formula, space group, case, method, remark, result
loss of neutral SiH₃ from As(SiH₃)₂⁻ to form As(SiH₃)⁻ in the gas phase, -, -, ωB97M-V//ωB97X-D3(BJ), not checked against measurements, energy of dissociation at 0 K 3.28 eV
amorphous In-Ga-Zn oxide (In:Ga:Zn = 5:1:3), -, "O atom (bonded to 1 Ga and 2 Zn; 3.69 Å from the defect) at interstitial H (charge +1; as a hydroxyl; nearest metals Zn at 2.4 Å, In at 2.5 Å, In at 2.8 Å, In at 3.0 Å and In at 3.1 Å)", DFT (r2SCAN), such values missed their lab check; a learned potential made the glass, C_Q(¹⁷O) 4.88 MHz; EFG asymmetry parameter η 0.53
"Si-N hydrolysis in Si(NH₂)₂(OH)-NHSiH₃ (SiN cluster model, aqueous, ethylenediamine-assisted)", -, "plus 3 explicit H2O, etchant conc. 1 M, proceeding associatively", PBE0-D3(BJ)/SMD//B3LYP-D4, this method missed its lab check, "Gibbs free energy change for forming the third intermediate (adduct) from the isolated reactants at 25 °C 15.1 kJ mol⁻¹; fourth transition-state free energy with respect to infinitely separated reactants (silicon–nitrogen bond cleavage, 25 °C) 28.7 kJ mol⁻¹; Gibbs energy ΔG of the post-reactive complex relative to the reactants at infinite separation (25 °C) -23.4 kJ mol⁻¹"
"In_Rh in RhSi(011) (structure type MnP, Si termination, depth 0.8 Å)", -, "cell edges b₀ < a₀ < c₀, In sits off the site in the optimized structure", rev-vdW-DF2, -, height of In relative to the top atomic plane of the clean surface 1.06 Å; Δr(In) relative to the lattice site 1.92 Å; minimum In–Rh interatomic distance 2.80 Å; minimum In–Si interatomic distance 2.87 Å; Bader charge of the indium atom 0.40 e; largest shift in a host atom's position 0.25 Å
Ru(0001) (clean surface), -, "reaction Ru(tmm)(CO)3 → C7H5O3Ru* + H* (by C-H scission; Ru(tmm)(CO)3 = tricarbonyl(trimethylenemethane)ruthenium) at a full inhibitor layer of benzenethiol (bound by PhSH → C6H5* + S* + ½ H2; 1.9 per nm²), surface cell area 1.57 nm², p = 10 Pa", transition-state theory on r2SCAN+rVV10, "not checked against measurements; assumes that the H is carried off; the inhibitors move aside, over an unknown barrier; with estimated vibrations", "log10(r_net / s⁻¹) per site at 150 °C, competing reactions neglected -12.9; log10(r_net / s⁻¹) per site at 250 °C, competing reactions neglected -10.6; log10(r_net / s⁻¹) per site at 350 °C, competing reactions neglected -9.1"
β-Ga2O3, C2/m, "N on O's site next to a vacancy of O, charge +2, spin 1/2, on the O site with 4 Ga at a mean 2.01 Å and the O site with 3 Ga at a mean 1.87 Å, about C1 symmetry, nucleus: Ga with 4 O at 1.83 to 1.87 Å, 3.33 Å from the atom with the most spin", r2SCAN on HSE06 geometries, -, nuclear quadrupole coupling constant (NQCC) of gallium-69 -16.5 MHz; net spin within the atom's Voronoi cell -0.001 electrons
gaseous [Ti(iPr)4]2, -, -, PBE0-D3(BJ), -, r(Ti-C) between the central atom and the ligand 2.086 Å; partial charge on the central Ti from IAO population analysis 1.35 e; Bader charge of the central Ti atom 1.88 e; interatomic distance between the two central atoms 5.392 Å
H–Si(100)(2×1) with one Si–H bond per dimer atom, -, "C atom (in C6H18N3Ti; bonded to 3 H and N; one of 6 alike) of the adsorbed product of the step Si-H* + Ti(NMe2)4 → Si-Ti(NMe2)3* + HNMe2, surface concentration Γ = 0.85 nm⁻²", PBEsol ΔSCF on r2SCAN+rVV10 geometries, not checked against measurements; the product may have lower forms, C 1s BE shift (ref. C bonded to 3 H and N in TDMAT gas) 0.04 eV